{"compound": "an isolated pair of neutral N and Xe atoms", "system": "lowest electronic state found", "method": "scalar-relativistic r²SCAN", "energy of the HOMO with the atoms 0.2 Å apart [eV]": -2.44, "energy of the HOMO with the atoms 0.25 Å apart [eV]": -2.56, "energy of the HOMO with the atoms 0.3 Å apart [eV]": -2.87, "energy of the HOMO with the atoms 0.35 Å apart [eV]": -3.47, "energy of the HOMO with the atoms 0.4 Å apart [eV]": -3.74, "energy of the HOMO with the atoms 0.45 Å apart [eV]": -3.40}
{"compound": "pair of neutral Na and S atoms in vacuum", "system": "lowest-energy electronic state found", "method": "scalar-relativistic r²SCAN", "energy of the HOMO with the atoms 0.125 Å apart [eV]": -1.98, "energy of the HOMO with the atoms 0.15 Å apart [eV]": -1.84, "energy of the HOMO with the atoms 0.2 Å apart [eV]": -4.14, "energy of the HOMO with the atoms 0.25 Å apart [eV]": -2.75, "energy of the HOMO with the atoms 0.3 Å apart [eV]": -3.11, "energy of the HOMO with the atoms 0.35 Å apart [eV]": -4.12}
{"compound": "pair of neutral Ge and Pd atoms in vacuum", "system": "lowest-energy electronic state found", "method": "scalar-relativistic r²SCAN", "energy of the HOMO with the atoms 0.7 Å apart [eV]": -4.88, "energy of the HOMO with the atoms 0.8 Å apart [eV]": -5.32, "energy of the HOMO with the atoms 0.9 Å apart [eV]": -5.26, "energy of the HOMO with the atoms 1 Å apart [eV]": -4.92, "energy of the HOMO with the atoms 1.1 Å apart [eV]": -4.34, "energy of the HOMO with the atoms 1.2 Å apart [eV]": -4.13}
{"compound": "pair of neutral Kr and Tl atoms in vacuum", "system": "lowest-energy electronic state found", "method": "scalar-relativistic r²SCAN", "energy of the HOMO with the atoms 2.4 Å apart [eV]": -2.59, "energy of the HOMO with the atoms 2.6 Å apart [eV]": -2.65, "energy of the HOMO with the atoms 2.8 Å apart [eV]": -2.71, "energy of the HOMO with the atoms 3 Å apart [eV]": -2.76, "energy of the HOMO with the atoms 3.25 Å apart [eV]": -2.80, "energy of the HOMO with the atoms 3.5 Å apart [eV]": -2.84}
{"compound": "pair of neutral As and Tl atoms in vacuum", "system": "lowest-energy electronic state found", "method": "scalar-relativistic r²SCAN", "energy of the HOMO with the atoms 1.4 Å apart [eV]": -6.21, "energy of the HOMO with the atoms 1.5 Å apart [eV]": -6.06, "energy of the HOMO with the atoms 1.6 Å apart [eV]": -5.92, "energy of the HOMO with the atoms 1.8 Å apart [eV]": -5.64, "energy of the HOMO with the atoms 2 Å apart [eV]": -5.37, "energy of the HOMO with the atoms 2.2 Å apart [eV]": -5.02}
{"compound": "pair of neutral O and Lu atoms in vacuum", "system": "lowest-energy electronic state found", "method": "scalar-relativistic r²SCAN", "energy of the HOMO with the atoms 0.2 Å apart [eV]": -5.60, "energy of the HOMO with the atoms 0.25 Å apart [eV]": -5.51, "energy of the HOMO with the atoms 0.3 Å apart [eV]": -4.45, "energy of the HOMO with the atoms 0.35 Å apart [eV]": -3.05, "energy of the HOMO with the atoms 0.4 Å apart [eV]": -3.66, "energy of the HOMO with the atoms 0.45 Å apart [eV]": -4.06}
{"compound": "pair of neutral Ru and Tl atoms in vacuum", "system": "lowest-energy electronic state found", "method": "scalar-relativistic r²SCAN", "energy of the HOMO with the atoms 0.4 Å apart [eV]": -3.95, "energy of the HOMO with the atoms 0.45 Å apart [eV]": -3.95, "energy of the HOMO with the atoms 0.5 Å apart [eV]": -4.87, "energy of the HOMO with the atoms 0.6 Å apart [eV]": -5.15, "energy of the HOMO with the atoms 0.7 Å apart [eV]": -5.26, "energy of the HOMO with the atoms 0.8 Å apart [eV]": -5.36}
{"compound": "pair of neutral Nb and Hf atoms in vacuum", "system": "lowest-energy electronic state found", "method": "scalar-relativistic r²SCAN", "energy of the HOMO with the atoms 0.35 Å apart [eV]": -3.73, "energy of the HOMO with the atoms 0.4 Å apart [eV]": -2.77, "energy of the HOMO with the atoms 0.45 Å apart [eV]": -4.18, "energy of the HOMO with the atoms 0.5 Å apart [eV]": -4.96, "energy of the HOMO with the atoms 0.6 Å apart [eV]": -4.77, "energy of the HOMO with the atoms 0.7 Å apart [eV]": -4.94}
{"compound": "an isolated pair of neutral Ti and Y atoms", "system": "lowest electronic state found", "method": "scalar-relativistic r²SCAN", "energy of the HOMO with the atoms 1.2 Å apart [eV]": -3.08, "energy of the HOMO with the atoms 1.3 Å apart [eV]": -2.78, "energy of the HOMO with the atoms 1.4 Å apart [eV]": -2.57, "energy of the HOMO with the atoms 1.5 Å apart [eV]": -2.71, "energy of the HOMO with the atoms 1.6 Å apart [eV]": -2.57, "energy of the HOMO with the atoms 1.8 Å apart [eV]": -2.44}
{"compound": "pair of neutral Cu and Ga atoms in vacuum", "system": "lowest-energy electronic state found", "method": "scalar-relativistic r²SCAN", "energy of the HOMO with the atoms 0.6 Å apart [eV]": -5.20, "energy of the HOMO with the atoms 0.7 Å apart [eV]": -6.32, "energy of the HOMO with the atoms 0.8 Å apart [eV]": -5.94, "energy of the HOMO with the atoms 0.9 Å apart [eV]": -5.41, "energy of the HOMO with the atoms 1 Å apart [eV]": -5.14, "energy of the HOMO with the atoms 1.1 Å apart [eV]": -4.67}
{"compound": "pair of neutral Zr and Cd atoms in vacuum", "system": "lowest-energy electronic state found", "method": "scalar-relativistic r²SCAN", "energy of the HOMO with the atoms 1.3 Å apart [eV]": -3.82, "energy of the HOMO with the atoms 1.4 Å apart [eV]": -3.63, "energy of the HOMO with the atoms 1.5 Å apart [eV]": -3.37, "energy of the HOMO with the atoms 1.6 Å apart [eV]": -3.98, "energy of the HOMO with the atoms 1.8 Å apart [eV]": -3.90, "energy of the HOMO with the atoms 2 Å apart [eV]": -3.87}
{"compound": "an isolated pair of neutral Na and Ti atoms", "system": "lowest electronic state found", "method": "scalar-relativistic r²SCAN", "energy of the HOMO with the atoms 0.4 Å apart [eV]": -4.21, "energy of the HOMO with the atoms 0.45 Å apart [eV]": -4.62, "energy of the HOMO with the atoms 0.5 Å apart [eV]": -3.74, "energy of the HOMO with the atoms 0.6 Å apart [eV]": -2.83, "energy of the HOMO with the atoms 0.7 Å apart [eV]": -4.30, "energy of the HOMO with the atoms 0.8 Å apart [eV]": -4.23}
{"compound": "pair of neutral Br and Sn atoms in vacuum", "system": "lowest-energy electronic state found", "method": "scalar-relativistic r²SCAN", "energy of the HOMO with the atoms 0.7 Å apart [eV]": -2.68, "energy of the HOMO with the atoms 0.8 Å apart [eV]": -2.50, "energy of the HOMO with the atoms 0.9 Å apart [eV]": -2.44, "energy of the HOMO with the atoms 1 Å apart [eV]": -2.51, "energy of the HOMO with the atoms 1.1 Å apart [eV]": -2.61, "energy of the HOMO with the atoms 1.2 Å apart [eV]": -2.70}
{"compound": "pair of neutral Ar and Bi atoms in vacuum", "system": "lowest-energy electronic state found", "method": "scalar-relativistic r²SCAN", "energy of the HOMO with the atoms 1.3 Å apart [eV]": -3.37, "energy of the HOMO with the atoms 1.4 Å apart [eV]": -3.35, "energy of the HOMO with the atoms 1.5 Å apart [eV]": -3.35, "energy of the HOMO with the atoms 1.6 Å apart [eV]": -3.37, "energy of the HOMO with the atoms 1.8 Å apart [eV]": -3.46, "energy of the HOMO with the atoms 2 Å apart [eV]": -3.57}
{"compound": "pair of neutral Pt and Au atoms in vacuum", "system": "lowest-energy electronic state found", "method": "scalar-relativistic r²SCAN", "energy of the HOMO with the atoms 1.6 Å apart [eV]": -4.62, "energy of the HOMO with the atoms 1.8 Å apart [eV]": -4.93, "energy of the HOMO with the atoms 2 Å apart [eV]": -5.17, "energy of the HOMO with the atoms 2.2 Å apart [eV]": -5.26, "energy of the HOMO with the atoms 2.4 Å apart [eV]": -5.24}
{"compound": "pair of neutral Kr and Pd atoms in vacuum", "system": "lowest-energy electronic state found", "method": "scalar-relativistic r²SCAN", "energy of the HOMO with the atoms 0.7 Å apart [eV]": -3.06, "energy of the HOMO with the atoms 0.8 Å apart [eV]": -3.79, "energy of the HOMO with the atoms 0.9 Å apart [eV]": -5.26, "energy of the HOMO with the atoms 1 Å apart [eV]": -5.97, "energy of the HOMO with the atoms 1.1 Å apart [eV]": -6.39, "energy of the HOMO with the atoms 1.2 Å apart [eV]": -6.50}